Q: What does DFT-r2SCAN give for Li4TiO4 (lithium orthotitanate) (No. 63)?
A: The volume is 9.9 Å³ per atom.

Task: estimate the r2SCAN+rVV10 result for EuSnCl4 (No. 123).
Answer: volume 27.1 Å³ per atom

Task: estimate the r2SCAN+rVV10 result for LiAs3O4Cl2 (No. 1).
Answer: volume 16.0 Å³ per atom

Task: estimate the DFT-r2SCAN result for CdSnP2 (cadmium tin phosphide) (No. 33).
Answer: volume 25.5 Å³ per atom

Task: estimate the DFT-HSE06 result for InGa2N3 (No. 36).
Answer: volume 12.6 Å³ per atom

Task: estimate the DFT-r2SCAN result for LiHg2SbF6 (No. 1).
Answer: volume 17.9 Å³ per atom

Task: estimate the DFT-r2SCAN result for Ac2ZnO4 (No. 129).
Answer: volume 15.7 Å³ per atom

Q: What does DFT-HSE06 give for BiTiSbO6 (No. 163)?
A: The volume is 13.0 Å³ per atom.